{"compound": "ScSbSe", "space_group": "P4/nmm", "system": "under uniaxial strain of +4.5% in the [001] direction", "method": "PBEsol", "lowest optical phonon frequency at Γ (imaginary shown as negative) [1/cm]": 45.54}
{"compound": "MgZr2Rh", "space_group": "P4mm", "system": "4.5 GPa", "method": "HSE06", "lowest optical phonon frequency at Γ (imaginary shown as negative) [1/cm]": 135.3}
{"compound": "Ag2ZnTiS3Te", "space_group": "Cm", "method": "PBEsol", "lowest optical phonon frequency at Γ (imaginary shown as negative) [1/cm]": 44.78}
{"compound": "Ca2MgTe3", "space_group": "P-3m1", "method": "PBEsol", "lowest optical phonon frequency at Γ (imaginary shown as negative) [1/cm]": 66.57, "direction-averaged optical dielectric constant": 7.415, "long-wavelength refractive index n∞ averaged over polarisation directions": 2.723, "ne − no": 0.005}